formula	functional	remark	reaction energy at infinite separation of the adsorbed species [eV]
Cl atom transfer from adsorbed Al(CH3)2Cl2 to the Al-terminated RuAl(100) surface, leaving Al(CH3)2Cl*	optB88-vdW//rev-vdW-DF2	this method puts whole depositions too far uphill	-0.19